[MS-PBEl] SrMg₈Zn₄ (space group C2/m, #12), neutral Zn(Mg) (12-fold site), cell size N_atoms = 26 (remark: doubtful): average DOS within approximately ±0.4 eV of the Fermi level = 0.373 states/eV per atom
[TM] Cu₇GaAl₄ (space group P1̄, #2), neutral V(Cu) (next to 5 Al, 6 Cu and 1 Ga), cell size N_atoms = 24: average DOS within approximately ±0.4 eV of the Fermi level = 0.239 states/eV per atom
[DFT-r2SCAN] Ta5VC3 (space group P3m1), neutral V-on-Ta antisite (site 3 of 5), 36-atom cell: average DOS within approximately ±0.4 eV of the Fermi level = 0.324 states/eV per atom
[DFT-r2SCAN] Hf₆FeIn₂ (space group P6̄2m, #189), Zn(In), sublattice concentration 1/6: average DOS within approximately ±0.4 eV of the Fermi level = 0.981 states/eV per atom
[SCAN] Zr₄Zn₆Al₃Sn₃ (space group Fmmm, #69): average DOS within approximately ±0.4 eV of the Fermi level = 0.282 states/eV per atom
[DFT-r2SCAN] PdNiIn₂Bi (space group P3m1, #156): average DOS within approximately ±0.4 eV of the Fermi level = 0.476 states/eV per atom
[DFT-r2SCAN] hcp Co (space group P63/mmc), Re substituting for Co, 1 in 36: average DOS within approximately ±0.4 eV of the Fermi level = 0.852 states/eV per atom, spin polarisation in the vicinity of the Fermi level = -56.69 %, net μ_spin per cell = 57.62 Bohr magnetons, maximum site-projected spin moment = 1.822 Bohr magnetons
[DFT-HSE06] B2 TiRu (space group Pm3̄m, #221), Na(Ti), sublattice concentration 1/16: average DOS within approximately ±0.4 eV of the Fermi level = 0.208 states/eV per atom